Q: What does r2SCAN give for an In atom (bonded to 6 O; 3.50 Å from the defect) at an O vacancy holding one H (charge -1; as H on metal; the missing O was bonded to 3 In; nearest metals In at 1.7 Å, In at 2.3 Å, In at 2.5 Å, In at 3.0 Å and In at 3.0 Å) in amorphous indium zinc oxide with an atomic In:Zn ratio of 2:1 (remark: not checked against measurements; a learned potential made the glass; the structure isn't a minimum in HSE06; it may ionize in a larger cell; metals trap two of the electrons, and in HSE06 such forms are almost never as stable as charge +1; without the cell's charged background, about 0.2 eV higher per unit of positive charge; with the core hole its sign may differ)?
A: The initial-state In 1s binding-energy shift (relative to its element's mean in the defect-free film) is -0.14 eV and the initial-state In 1s binding-energy shift (relative to the same atom without the defect) is -0.11 eV.